Calculated properties

- kagome-staircase Mn₃V₂O₈, transition: Curie: r2SCAN+U fit to orders θ_CW (fit to energies of magnetic configurations) -98 K